DFT-r2SCAN gives CaAc2S4 in #122 a net magnetic moment of 0.00 μB/atom.
DFT-PBEsol gives anti-CdCl2-type Cs2O a net magnetic moment of 0.00 μB/atom.
DFT-r2SCAN predicts that BiGaO3 in #99 has a net magnetic moment of 0.00 μB/atom.
DFT-r2SCAN gives CuMnInTe3 in #9 a net magnetic moment of 0.00 μB/atom.
DFT-HSE06 gives wurtzite MgTe in P63mc a net magnetic moment of 0.00 μB/atom.
r²SCAN+D4 gives sulvanite-type Cu3TaSe4 a net magnetic moment of 0.00 μB/atom.
DFT-r2SCAN gives Ba3FeAuO4 in #140 a net magnetic moment of 0.00 μB/atom.
DFT-r2SCAN predicts that KNaO in #2 has a net magnetic moment of 0.00 μB/atom.